strontium germanate (Pm-3m, No. 221) was studied in r2SCAN+rVV10, where its shear modulus μ equals 140 GPa and its tensile modulus equals 340 GPa.